First-principles data

According to PBE0, Tl3TaTe4 (thallium tantalum telluride) in I-43m, no. 217 has an E_f of -0.41 eV/atom.
According to GGA-PBE, Ba3SeCl4 in I4/mcm has an E_f of -2.38 eV/atom.
At the r2SCAN+U level, Li7Fe9O16 (lithium iron oxide) in P1, no. 1 shows an E_f of -1.86 eV/atom.
At the r2SCAN+rVV10 level, BiBS3 in P6_3, no. 173 shows an E_f of -0.39 eV/atom.